DFT results

a-InGaZnO4 model prepared by cooling at 270 K/ps, In atom (bonded to 6 O; 3.48 Å from the defect) at an O vacancy holding one H (charge -1; as H on metal; the missing O was bonded to 1 In, 1 Ga and 2 Zn; nearest metals Ga at 1.9 Å, Zn at 2.4 Å, Zn at 2.5 Å, In at 2.9 Å and Ga at 3.4 Å) by r2SCAN meta-GGA (remark: such values missed their lab check, which had only other elements; a learned potential made the glass; it may ionize in a larger cell; metals trap two of the electrons, and in HSE06 such forms are almost never as stable as charge +1; the sign means little, as η is near 1) → ¹¹⁵In C_Q 152 MHz, electric field gradient asymmetry parameter 0.93